orthorhombic Sb2Se3 (Pnma), vanadium (V, which isn't a vacancy) on Sb's site, on the 4c site with 5 Se neighbours at a mean 2.84 Å
functional: r2SCAN+rVV10 with HSE06 band edges
remark: less sure for a partly filled d or f shell; this method missed its lab check
transition level ε(+/0) measured from the VBM: 0.58 eV
transition level ε(+/0) measured down from the CBM: 0.83 eV
transition level ε(0/-) measured from the VBM: 0.83 eV
transition level ε(0/-) measured down from the CBM: 0.58 eV

baddeleyite (ZrO<sub>2</sub>), La<sub>Zr</sub>, μ<sub>tot</sub>(q = +2) = 3 μB, μ<sub>tot</sub>(q = +1) = 2 μB
functional: DD-r2SCAN
remark: the same atoms are lower as another defect; the host itself traps this carrier about as well
transition level ε(2+/+) measured from the VBM: 0.73 eV
transition level ε(2+/+) measured down from the CBM: 5.28 eV

Ge-I, (Vac<sub>Ge</sub> + P<sub>Ge</sub>) complex, μ<sub>tot</sub>(q = -1) = 0 μB, μ<sub>tot</sub>(q = -2) = 1 μB
functional: hybrid DFT (HSE06)
remark: the spin is unsure; depends on the cell's size
transition level ε(-/2-) measured from the VBM: 0.42 eV
transition level ε(-/2-) measured down from the CBM: 0.38 eV

ordered In<sub>0.125</sub>Al<sub>0.875</sub>N (Cm), Li<sub>In</sub>, ordered phase of the alloy
functional: DD-RSH-CAM
transition level ε(4+/+) measured from the VBM: 0.54 eV
transition level ε(4+/+) measured down from the CBM: 4.68 eV
transition level ε(+/0) measured from the VBM: 1.10 eV
transition level ε(+/0) measured down from the CBM: 4.12 eV
transition level ε(0/-) measured from the VBM: 1.77 eV
transition level ε(0/-) measured down from the CBM: 3.45 eV